* BaMg2AuAg [Fmm2]: MACE-MPA-0 (machine-learned potential) volume 26.4 A^3/atom
* PbS2 [Pnnm]: MS1 volume 28.6 A^3/atom
* AlNbO4 [F-43m]: DFT (LDA) volume 23.5 A^3/atom
* Al₂C [P6₃/mmc]: rev-vdW-DF2 volume 13.2 A^3/atom
* Ag₂YInI₆ [R3]: hybrid DFT (HSE06) volume 38.6 A^3/atom
* Co₂NiAl [P4/mmm], external pressure of 3 GPa: MACE-MPA-0 (machine-learned potential) volume 11.1 A^3/atom
* TiAg₂Al [Fm3̄m]: DFT (LDA) volume 15.7 A^3/atom
* HfZr₂TaN₄ [P3m1]: DFT (r2SCAN) volume 11.5 A^3/atom
* RbCs2As [Fm-3m]: DFT (LDA) volume 37.4 A^3/atom
* Sc4AsSe3 [Cmmm]: DFT (PBEsol) volume 19.7 A^3/atom
* Sn₂C [Fm3̄m]: DFT (r2SCAN) volume 21.0 A^3/atom
* CuRhS2 [R-3m]: SevenNet-l3i5 (machine-learned potential) volume 18.4 A^3/atom